First-principles data

According to r²SCAN, Sr5Sn2Sb in I4/mcm has a mean Bader charge (Sr) of 1.28 e, a mean Bader charge (Sn) of -1.93 e and a mean Bader charge (Sb) of -2.20 e.